1. orthorhombic MnFe$_3$PtNi in Pmm2: HSE12 electronic density of states near the Fermi level (within about 0.2 eV) 0.218 states/eV per atom, spin polarisation in the vicinity of the Fermi level -17.81 %, largest single-site spin moment (m$_{max}$) 3.772 μB
2. orthorhombic AlGa$_2$N$_3$ in Cmc2$_1$, uniaxial strain ∥ [001]: -3%: GGA-PBEsol electron effective mass m* 0.24 m0
3. tetragonal FePd$_6$Ir in P4/mmm: DFT-LDA electronic density of states near the Fermi level (within about 0.2 eV) 1.380 states/eV per atom, spin polarisation in the vicinity of the Fermi level -7.25 %, largest single-site spin moment (m$_{max}$) 3.207 μB
4. cubic Hf$_7$Te in Fm-3m: MS2 (remark: doubtful: it includes the strain energy of another functional's geometry) formation energy -0.12 eV atom⁻¹
5. monoclinic Ta$_4$Pd$_4$AgAu$_3$ in C2: r²SCAN theoretical bandgap energy 0.00 eV
6. orthorhombic MgCdCo$_2$O$_4$ in Cmmm: r²SCAN magnetic moment per atom 0.75 μ_B/atom
7. orthorhombic K$_2$PdTe$_2$ in Cmc2$_1$: HSE (remark: doubtful) reflectance at 589 nm 33.08 %, absorption index k at 589 nm 0.334
8. trigonal Mg$_3$Hg$_3$Se$_4$Te$_2$ in P3m1, 1 GPa: HSE theoretical bandgap energy 0.40 eV